Simulation summary

- hydroxylated m-ZrO$_2$($\bar{1}$11) surface (4.5 bridging OH/nm²), reaction MoCl5 → MoCl4* + Cl*, lateral cell area 1.33 nm², under 10 Pa of gas: transition-state theory on optB88-vdW//r²SCAN+rVV10 (remark: r2SCAN+rVV10 missed its lab check on sticking probabilities; an unconfirmed saddle; other bonds change too; the saddle may be that of another motion; with estimated vibrations) log10(k$_{rev}$/s⁻¹) at 250 °C 7.0
- bare TiN(100), reaction MoCl5 → MoCl4* + Cl* at a full inhibitor layer of acetylacetone (enol) (bound by Hacac → C5H7O2* + ½ H2; 3.4 per nm²), 1.78 nm² cell, gas at 10 Pa: transition-state theory on r²SCAN+rVV10 (remark: not checked against measurements; a product has no bond to the surface, and might desorb; each molecule is taken to wait as the bound ion; with estimated vibrations) log10(k$_{rev}$/s⁻¹) at 400 °C 7.1
- Cu2O(100) with 5.6 bridging OH per nm² (a model of copper's native oxide), reaction MoO2Br2 → MoO2Br* + Br* (with one of the surface's OH pulled off it and onto the Mo), 1.43 nm² cell, gas at 10 Pa: transition-state theory on optB88-vdW//r²SCAN+rVV10 (remark: r2SCAN+rVV10 missed its lab check on sticking probabilities) log10(k$_{rev}$/s⁻¹) at 250 °C 4.0
- amorphous Al$_2$O$_3$ surface with an OH density of 7.2 nm⁻², reaction B2H6 → B2H6* (in which its B-H bond parts), lateral cell area 1.11 nm², under 10 Pa of gas: transition-state theory on ωB97M-V//r²SCAN+rVV10 (remark: r2SCAN+rVV10 missed its lab check on sticking probabilities; one patch of a glass that a learned potential made; other bonds change too; the slab has a lower form; with estimated vibrations) log10(k$_{rev}$/s⁻¹) at 250 °C 4.2
- amorphous HfO$_2$ surface with an OH density of 6.7 nm⁻², reaction O-H* + Hf(OtBu)4 → O-Hf(OtBu)3* + tBuOH (Hf(OtBu)4 = tetrakis(tert-butoxo)hafnium) at a full inhibitor layer of acetylacetone (enol) (bound by Hacac + OH* → C5H7O2* + H2O; 3.3 per nm²), less one molecule per cell,, lateral cell area 1.19 nm², under 10 Pa of gas: transition-state theory on r²SCAN+rVV10 (remark: not checked against measurements; a surface atom is drawn up, over an unknown barrier; an unconfirmed saddle; one patch of a glass that a learned potential made; with estimated vibrations) log10(k$_{rev}$/s⁻¹) at 250 °C 9.7, log10 of the reactive uptake coefficient at 250 °C -22.6
- methylated a-SiO$_2$ representing SiOCH, with surface densities of 2.8 nm⁻² for Si-CH$_3$ and 1.4 nm⁻² for OH, reaction O-H* + Ir(acac)3 → O-Ir(acac)2* + Hacac (Ir(acac)3 = tris(acetylacetonato)iridium) at a full inhibitor layer of (dimethylamino)trimethylsilane (bound by SiMe3(NMe2) + H* → SiC3H9* + C2H7N; 0.7 per nm²), lateral cell area 1.45 nm², under 10 Pa of gas: transition-state theory on rev-vdW-DF2//r²SCAN+rVV10 (remark: not checked against measurements; one patch of a glass that a learned potential made; the slab may have a lower form; with estimated vibrations) log10(k$_{rev}$/s⁻¹) at 250 °C 5.1, E$_A$ (Arrhenius) for volatile product desorption at 250 °C 1.46 eV, lg(k$_{des}$/s⁻¹) for gaseous product desorption, T = 250 °C 3.8
- bare W(110) surface, reaction HfCp2Cl2 → HfC10H8Cl* + H* + H* + Cl* (in which further bonds part too; HfCp2Cl2 = dichlorobis(cyclopentadienyl)hafnium), lateral cell area 1.13 nm², under 10 Pa of gas: transition-state theory on r²SCAN+rVV10 (remark: this method missed its lab check on sticking probabilities; other bonds change too; the saddle covers only part of the step; the saddle may be that of another motion; with estimated vibrations) log10(k$_{rev}$/s⁻¹) at 250 °C -23.2, log10 of the reactive uptake coefficient at 250 °C 0.0
- bare Ru(0001) surface, reaction [CH3O3S]* + Ru(tmm)(CO)3 → [CH3O3S]Ru(tmm)(CO)2* + CO (Ru(tmm)(CO)3 = tricarbonyl(trimethylenemethane)ruthenium) at a full inhibitor layer of methanesulfonic acid (bound by MeSO3H → CH3SO3* + ½ H2; 5.7 per nm²), lateral cell area 1.57 nm², under 10 Pa of gas: transition-state theory on rev-vdW-DF2//r²SCAN+rVV10 (remark: not checked against measurements; a product has no bond to the surface, and might desorb; an unconfirmed saddle; with estimated vibrations) log10(k$_{rev}$/s⁻¹) at 250 °C 2.0
- β-Si3N4(0001) with 6.0 OH and 6.0 NH per nm², reaction O-H* + Hf(NO3)4 → O-Hf(NO3)3* + HNO3, 1.50 nm² cell, gas at 10 Pa: transition-state theory on ωB97M-V//r²SCAN+rVV10 (remark: r2SCAN+rVV10 missed its lab check on sticking probabilities; the slab has a lower form) log10(k$_{rev}$/s⁻¹) at 250 °C 12.6, log10 of the reactive uptake coefficient at 250 °C -0.5
- bare Mo(110) surface, reaction C5H13O2Si* + H2O → C5H14O2Si + OH* at a full inhibitor layer of trimethoxy(propyl)silane (bound by Si(nPr)(OMe)3 → SiC5H13O2* + CH2O* + ½ H2; 2.0 per nm²), lateral cell area 1.54 nm², under 10 Pa of gas: transition-state theory on r²SCAN+rVV10 (remark: this method missed its lab check on layers' densities and losses; other bonds change too; the saddle may be that of another motion) log10(k$_{rev}$/s⁻¹) at 250 °C 6.5
- bare Co(0001) surface, reaction Ru(tmm)(CO)3 → C7H5O3Ru* + H* (by C-H scission; Ru(tmm)(CO)3 = tricarbonyl(trimethylenemethane)ruthenium) at a full inhibitor layer of (dimethylamino)trimethylsilane (bound by SiMe3(NMe2) → SiC5H14N* + ½ H2; 2.0 per nm²), less one molecule per cell,, lateral cell area 1.47 nm², under 10 Pa of gas: transition-state theory on optB88-vdW//r²SCAN+rVV10 (remark: not checked against measurements; an unconfirmed saddle; no path to this product was searched; with estimated vibrations) log10(k$_{rev}$/s⁻¹) at 250 °C 9.1
- bare Cu(111), reaction Ru(EtCp)2 → C14H17Ru* + H* (by C-H scission; Ru(EtCp)2 = bis(ethylcyclopentadienyl)ruthenium) at a full inhibitor layer of CF3COOH (bound by CF3COOH → C2O2F3* + ½ H2; 6.1 per nm²), less one molecule per cell,, 1.48 nm² cell, gas at 10 Pa: transition-state theory on optB88-vdW//r²SCAN+rVV10 (remark: not checked against measurements; with estimated vibrations) log10(k$_{rev}$/s⁻¹) at 250 °C 11.7, log10 of the reactive uptake coefficient at 250 °C -6.3
- bare C54 TiSi$_2$(001) surface, reaction HfCl4 → HfCl3* + Cl* at a full inhibitor layer of butanal (bound by butanal → C4H7O* + H*; 3.8 per nm²), less one molecule per cell,, lateral cell area 1.57 nm², under 10 Pa of gas: transition-state theory on r²SCAN+rVV10 (remark: not checked against measurements; other bonds change too; the inhibitors move aside, over an unknown barrier; the slab has a lower form; with estimated vibrations) log10(k$_{rev}$/s⁻¹) at 250 °C 12.3, base-10 logarithm of the per-site forward rate in s⁻¹ at 250 °C, assuming no reverse reaction 4.1
- Si(100)-(2×1), with one H on each dimer atom, reaction Si-H* + MoOF4 → Si-F* + MoHOF3, 1.18 nm² cell, gas at 10 Pa: transition-state theory on rev-vdW-DF2//r²SCAN+rVV10 (remark: this method missed its lab check on sticking probabilities) log10(k$_{rev}$/s⁻¹) at 250 °C 6.8, log10 of the reactive uptake coefficient at 250 °C -8.5